## 2-atom Co nanocluster on a single-layer 1T-PtSe$_2$ nanosheet, minimum-energy piled-up or vertical arrangement
r²SCAN+rVV10 results
shortest Co-Co distance in the cluster: 2.18 angstrom
shortest interatomic distance to Se in the surface: 2.41 angstrom
net atomic charge summed over the cluster, Bader method: 0.41 e
Hirshfeld net spin population N↑ − N↓ of the cluster: 4.2 μB
energy to detach the cluster from the support with its shape held frozen (positive if bound): 2.29 eV

## a 6-atom Co cluster on bare WC(0001), ending in W, lowest flat-lying form
r²SCAN+rVV10 results
shortest Co-Co distance in the cluster: 2.54 angstrom
shortest interatomic distance to W in the surface: 2.42 angstrom
net atomic charge summed over the cluster, Bader method: -1.30 e
Hirshfeld net spin population N↑ − N↓ of the cluster: 10.2 μB
energy to detach the cluster from the support with its shape held frozen (positive if bound): 16.57 eV